DFT results

According to LDA + Landauer transport, Mn substituting for Ni at the Σ5 (210)[001] symmetric tilt grain boundary in CsCl-type NiAl (2.73 solute atoms per nm²) (remark: the same calculation in r2SCAN missed its lab check on pure metals' clean boundaries; what a magnetic solute adds depends strongly on the functional; may not be converged) has a spin-up specific resistance of 1.47 fΩ m² and a spin-down RA product of 2.91 fΩ m². According to LDA + Landauer transport, Co_Ru at the Σ7 (321)[-111] STGB in CsCl-type RuAl (number of solute atoms per unit GB area = 1.0 nm⁻²) (remark: the same calculation in r2SCAN missed its lab check on pure metals' clean boundaries; what a magnetic solute adds depends strongly on the functional; the functionals differ on the solute's moment; may not be converged; its magnetic state is unsure) has a spin-up specific resistance of 1.91 fΩ m² and a spin-down RA product of 1.91 fΩ m².